At the r2SCAN level, the interstitial-substitutional H-O pair, with O replacing Ir and displaced from the ideal lattice site, in Ir in Fm-3m (supercell of 108 sites, d(H–O) = 2.13 Å, no host neighbors in common, CN(H–Ir) = 2, CN(O–Ir) = 3) (remark: not checked against measurements; may include binding to the vacancy beside O) shows a binding energy (positive if they attract) of 0.782 eV.
At the rev-vdW-DF2 on r2SCAN+rVV10 geometries level, a single Na adatom on suspended graphene containing a triple vacancy (remark: the same calculation in r2SCAN+rVV10 missed its lab check) shows a binding energy (at its deepest site, against the free atom, positive if bound) of 2.39 eV, an energy relative to the free atom (at the transition state for passing through) of -0.26 eV, an energy relative to an adatom on the pristine sheet (at its deepest site) of -1.68 eV and an energy relative to an adatom on the pristine sheet (at the transition state for passing through) of 0.45 eV.
At the r2SCAN+rVV10 level, individual Rh atom on a substrate-free, vacancy-free h-BN single layer (remark: this method missed its lab check) shows a binding energy (at its deepest site, against the free atom, positive if bound) of 1.00 eV, an energy relative to the free atom (at the transition state for passing through) of 4.73 eV, an energy relative to bulk Rh (at its deepest site) of 4.79 eV and an energy relative to bulk Rh (at the transition state for passing through) of 10.52 eV.
According to RPBE on rev-vdW-DF2 geometries, single Ni atom on freestanding 1H-NbS2 monolayer with one S vacancy in the top S layer (remark: the same calculation in r2SCAN+rVV10 missed its lab check) has a binding energy (at its deepest site, against the free atom, positive if bound) of 3.81 eV, an energy relative to the free atom (at the transition state for passing through) of -1.87 eV, an energy relative to an adatom on the pristine sheet (at its deepest site) of -0.09 eV and an energy relative to an adatom on the pristine sheet (at the transition state for passing through) of 1.85 eV.